According to DFT (r2SCAN), HfZrN$_2$ (P6$_3$/mmc, #194) has a product of λ and the phonons' mean square energy in r2SCAN of 216 meV² and a logarithmic mean energy of the phonons that couple in r2SCAN of 33.2 meV.